First-principles data

Q: What does r2SCAN meta-GGA give for NaLi2C12 (P6/mmm)?
A: The bulk modulus B is 158 GPa.